Calculated properties

Formula  Symmetry  System  Method  Result  lab value
Fe2O3 (diiron trioxide)  C2, #5  transition: Curie  r2SCAN linear response  Weiss constant θ from linear-response Jij -1496 K  Fe2O3 (hematite, R-3c): Curie-Weiss temperature -2940 K
BaCd(SO4)2  C2/m, #12  -  HSE  net magnetic moment μ 0.00 μ_B/atom  -
Ac6IrI10  P-1, #2  -  r2SCAN+rVV10  density ρ 6.06 g/cm³; formation energy with respect to competing phases 34 meV atom⁻¹; cohesive energy Ec 4.21 eV atom⁻¹  -
PbAl2GeO6  R-3, #148  -  r2SCAN+rVV10  bulk modulus K 63 GPa  -
Ta2VFe3Sb3  Imm2, #44  -  HSE  calculated band gap Eg 1.53 eV  -
GdCu2O4  C2/c, #15  -  r²SCAN  maximum local magnetic moment 6.89 μB; μ0M 0.00 T; lowest energy among non-FM spin configurations, referenced to FM -2 meV per magnetic atom  -
RbHgNbF6  F-43m, #216  -  r²SCAN  density ρ 3.76 g/cm³; formation energy with respect to competing phases 59 meV atom⁻¹; cohesive energy Ec 4.41 eV atom⁻¹  -
La2VTcO6  P21/c, #14  -  r²SCAN  volume 12.5 Å^3/atom  -